Computed values

When an oxygen–indium divacancy (v_O–v_In) in cubic In2O3 (charge 0, spin 1/2, on the In site with 6 O at a mean 2.19 Å, about C1 symmetry, nucleus: In with 6 O at 2.09 to 2.22 Å, 2.17 Å from the atom with the most spin) is calculated with HSE06 (remark: this charge is never the stable one), the indium-115 quadrupole coupling constant eQV_zz/h is -167 MHz, the EFG asymmetry parameter η is 0.29, the atomic spin population (Voronoi partitioning) is -0.008 electrons, the site-projected net spin of s character (PAW sphere) is -0.004 electrons, the p contribution to the site's PAW-sphere spin magnetisation is -0.007 electrons and the integrated d spin density inside the atomic PAW sphere is -0.001 electrons.